{"compound": "ZB InP", "system": "Be_{In}–S_{P} center", "method": "HSE06 hybrid DFT", "binding energy (positive if they attract) (Be_In(-1) + S_P(+1) → Be_In–S_P(0)) [eV]": 0.35}
{"compound": "monoclinic ZrO2", "space_group": "P2_1/c, no. 14", "system": "Ni_{Zr}", "method": "r2SCAN with HSE06 band edges", "transition level above valence band (+2/0) [eV]": 0.90, "transition level below conduction band (+2/0) [eV]": 4.31, "transition level above valence band (0/-1) [eV]": 1.52, "transition level below conduction band (0/-1) [eV]": 3.68, "transition level above valence band (-1/-2) [eV]": 1.88, "transition level below conduction band (-1/-2) [eV]": 3.33}
{"compound": "ThOSe", "space_group": "P4/nmm", "system": "interstitial Se", "method": "DD-RSH-CAM", "remark": "further charges may be stable", "transition level above valence band (+2/0) [eV]": 0.44, "transition level below conduction band (+2/0) [eV]": 1.33}
{"compound": "SnSeS", "space_group": "P6_3mc, no. 186", "system": "neutral V_{Sn}, tin-rich environment", "method": "r2SCAN+rVV10", "remark": "ends as Se on Sn's site beside a vacancy of Se", "defect formation energy [eV]": 2.90}
{"compound": "Si2Se", "space_group": "Cmcm, no. 63", "system": "F_{Se}, in the growth environment that most promotes this defect", "method": "r2SCAN+rVV10 with HSE06 band edges", "formation energy with Fermi level in mid gap [eV]": 1.66}
{"compound": "kesterite-type SnZnCu2S4", "system": "V_{Sn}", "method": "r2SCAN with HSE06 band edges", "unpaired electrons (charge +2)": 0.00, "unpaired electrons (charge +1)": 1, "unpaired electrons (charge 0)": 0.00, "unpaired electrons (charge -2)": 2}
{"compound": "RuTaAs", "space_group": "F-43m, no. 216", "system": "Te_{As}, in the growth environment that most promotes this defect", "method": "r2SCAN with HSE06 band edges", "formation energy with Fermi level in mid gap [eV]": 0.62}
{"compound": "ZnGaInO4", "space_group": "P2/m, no. 10", "system": "Sn_{In}–V_{In} center, ordered alloy phase", "method": "HSE06 hybrid DFT", "binding energy (positive if they attract) (Fermi level at mid-gap) [eV]": 1.22, "binding energy (positive if they attract) (Fermi level at the conduction band's bottom) [eV]": 1.22}
{"compound": "AlAs", "space_group": "F-43m, no. 216", "system": "F_{i} migration, zinc-blende, singly negative", "method": "HSE06 hybrid DFT", "migration barrier (in all three dimensions) [eV]": 1.35}
{"compound": "ZnCu2SiSe4", "space_group": "Pmn2_1, no. 31", "system": "V_{Zn}, in the growth environment that most promotes this defect", "method": "r2SCAN with HSE06 band edges", "remark": "further charges may be stable", "formation energy with Fermi level at valence band top (charge -2) [eV]": 2.05}
{"compound": "AgTaO3", "space_group": "R-3c", "system": "Ti on Ta's site, in equilibrium with the phases into which the crystal would decompose", "method": "r2SCAN with HSE06 band edges", "remark": "further charges may be stable", "formation energy with Fermi level in mid gap [eV]": 0.11}
{"compound": "InAl3P4", "space_group": "P-43m", "system": "(210) surface, ending in half a plane of Al over P, Al (out of InAl) and P, from the bulk band edges", "method": "r2SCAN meta-GGA", "ionization energy [eV]": 6.15}
{"compound": "ZnPdSr2 (0001)", "space_group": "R3m, no. 160", "system": "terminated by Sr over PdZn", "method": "r2SCAN+rVV10", "work function [eV]": 2.72}
{"compound": "Sn(SO4)2·2H2O", "space_group": "P2_1/c, no. 14", "method": "r2SCAN+rVV10", "theoretical layer band gap [eV]": 4.72, "theoretical layer band gap with spin-orbit coupling [eV]": 4.72}
{"compound": "Ni2Ge3O8 (100)", "space_group": "C2/m, no. 12", "system": "terminated by Ni over 2 O", "method": "r2SCAN+U", "moment within spheres of topmost atoms (Ni) [μB]": 1.59}
{"compound": "Ti5C4N", "space_group": "Immm", "method": "r2SCAN meta-GGA", "energy of formation [eV/atom]": -1.20}
{"compound": "schafarzikite-type MgSb2O4", "system": "Te_{Sb}", "method": "r2SCAN with HSE06 band edges", "emission width at 300 K (hole capture at charge 0) [eV]": 0.59}
{"compound": "Mn3InC", "space_group": "Pm-3m", "system": "(110) surface, ending in half a plane of Mn over MnInC", "method": "r2SCAN meta-GGA", "surface energy [J/m2]": 1.67}
{"compound": "hexagonal La2O3", "space_group": "P-3m1, no. 164", "system": "Si_{La}–V_{La} center", "method": "HSE06 hybrid DFT", "remark": "the host may rearrange around Si_La–v_La(-4); Si_La–v_La(-4) may not be converged; Si_La–v_La can rearrange into a lower defect; shallow levels aren't counted", "lowest stable charge [e]": -4}
{"compound": "Mg3(BO3)F3", "space_group": "P63/m", "system": "Si on B's site", "method": "r2SCAN with HSE06 band edges", "transition level above valence band (+1/0) [eV]": 4.07, "transition level below conduction band (+1/0) [eV]": 3.52, "transition level above valence band (0/-1) [eV]": 4.68, "transition level below conduction band (0/-1) [eV]": 2.91}
{"compound": "Zn3Zr3C (111)", "space_group": "Fd-3m, no. 227", "system": "terminated by 3 Zr over ZnC3 and, on the other side, terminated by 3 Zn over 3 Zr", "method": "r2SCAN meta-GGA", "mean surface energy [J/m²]": 1.84, "mean tensile surface stress averaged over directions [N/m]": 2.2}
{"compound": "Hf3CeO8", "space_group": "P-1, no. 2", "system": "Ce–Hf exchange defect, charge: 0", "method": "r2SCAN meta-GGA", "energy to exchange two nearby atoms [eV]": -0.16}
{"compound": "BaTeO4", "space_group": "P2_1/c, no. 14", "method": "r2SCAN meta-GGA", "energy of formation [eV/atom]": -1.95}
{"compound": "Al3RhLa2 (10-11)", "space_group": "P6_3/mmc, no. 194", "system": "terminated by a half layer of La over La and 2 Al", "method": "r2SCAN meta-GGA", "work function [eV]": 2.61}